Q: What does r²SCAN give for an O atom (neighbours Zn at 1.93 Å (which has 4 O), Zn at 1.97 Å (4 O), Zn at 2.10 Å (4 O), In at 2.10 Å (5 O); 2.32 Å from the defect) at an O vacancy holding one H (charge -1; as H on metal; the missing O was bonded to 1 Ga and 3 Zn; nearest metals Zn at 1.8 Å, Zn at 1.9 Å, Zn at 2.0 Å, Ga at 3.0 Å and In at 3.3 Å) in non-crystalline InGaZnO4 (remark: such values missed their lab check; a learned potential made the glass; it may ionize in a larger cell; metals trap two of the electrons, and in HSE06 such forms are almost never as stable as charge +1; the sign means little, as η is near 1)?
A: The C_Q(¹⁷O) is 2.40 MHz and the η_Q is 1.

Q: What does ωB97M(2)//PBE0-D3(BJ) give for the gas-phase reaction SiH4 → SiH2 + H2 (remark: the same calculation in ωB97M-V missed its lab check)?
A: The ΔH^‡(298 K), single step is 243.5 kJ/mol.